DFT results

Ba2LaAg6 [P6/mmm] was studied in r2SCAN, where its interband ε2 (3 eV) equals 5.4 and its interband ε2 (5 eV) equals 4.2.